Task: estimate the r2SCAN, initial state alone result for LiPd$_7$ (space group Fm$\bar{3}$m, no. 225) (element: Pd).
Answer: mean initial-state E$_B$(Pd 3d5/2) 335.10 eV and range of initial-state Pd 3d5/2 binding energies across sites 0.17 eV